Computed values

| formula | space group | system | method | change in total cell magnetization due to one vacancy [μ_B] |
|---|---|---|---|---|
| La3SbN2 | P-3m1, trigonal | neutral N vacancy | r2SCAN | 0.00 |